First-principles data

Task: estimate the HISS+SOC result for Sr2AuZn in Amm2, #38.
Answer: theoretical band gap 0.00 eV

Task: estimate the DFT-PBEsol result for SnPtS3Se in C2/m (remark: without LO-TO splitting).
Answer: highest zone-center phonon 328 cm-1